First-principles data

## amorphous Se₀.₃₅Te₀.₃₅Ge₀.₁₅P₀.₁₅
r2SCAN+rVV10 results
remark: a learned potential made the glass; this method failed its lab check; its conductivities tend to be low
Allen-Feldman thermal conductivity at 300 K: 0.123 W/(m K)
thermal diffusivity at 300 K: 0.100 mm²/s

## amorphous silicon magnesium oxynitride (Si₀.₉₃Mg₀.₀₇O₀.₂₄₆N₁.₁₂₂)
r2SCAN+rVV10 results
remark: a learned potential made the glass; this method failed its lab check; its conductivities tend to be low
Allen-Feldman thermal conductivity at 300 K: 1.31 W/(m K)
thermal diffusivity at 300 K: 0.635 mm²/s

## amorphous Se₀.₈₇In₀.₁₃
r2SCAN+rVV10 results
remark: a learned potential made the glass; this method failed its lab check; its conductivities tend to be low
Allen-Feldman thermal conductivity at 300 K: 0.142 W/(m K)
thermal diffusivity at 300 K: 0.106 mm²/s

## amorphous Te₀.₃₇As₀.₃₆Ge₀.₂₇
r2SCAN+rVV10 results
remark: a learned potential made the glass; this method failed its lab check; its conductivities tend to be low
Allen-Feldman thermal conductivity at 300 K: 0.149 W/(m K)
thermal diffusivity at 300 K: 0.112 mm²/s